{"formula": "am-InGaZnO4", "case": "O atom (bonded to 2 In, 1 Ga and 1 Zn; 2.95 Å from the defect) at an O vacancy holding one H (charge -1; as H on metal; the missing O was bonded to 3 In and 1 Ga; nearest metals In at 2.1 Å, In at 2.3 Å, Ga at 2.4 Å, In at 2.6 Å and Ga at 3.7 Å)", "xc": "LAK on r2SCAN geometries", "remark": "such values missed their lab check; a learned potential made the glass; metals trap two of the electrons, and in HSE06 such forms are almost never as stable as charge +1", "NQCC C_Q for ¹⁷O [MHz]": 3.61}